We ran LAK on r2SCAN geometries on an O atom (bonded to 1 In, 1 Ga and 1 Zn at 1.82 to 2.14 Å) in amorphous InGaZnO4 with a low mass density of 5.24 g cm⁻³ (no defects, quench #6) (remark: such values missed their lab check; a learned potential made the glass) and found that its oxygen-17 quadrupolar coupling C_Q is 4.92 MHz.